Simulation summary

## tetragonal Ba₄HfAs₄ (P4₂/nmc)
r2SCAN+rVV10 results
volume: 35.0 Å³ per atom

## orthorhombic CuHgInTe₃ (C222₁)
r2SCAN results
volume: 31.9 Å³ per atom

## hexagonal Ba₃Al₂Ge₃ (P6̄2m), spin-orbit: if heavy
isotropic Eliashberg theory in r2SCAN results
superconducting temperature by isotropic Eliashberg theory in r2SCAN, with any correction for spin-orbit coupling: 0.1 K

## monoclinic Li₄FeSbO₆ (C2)
derived from displacements and Berry phases for the dielectric response (r2SCAN+U) results
mean frequency of the polar vibrations: 227 cm⁻¹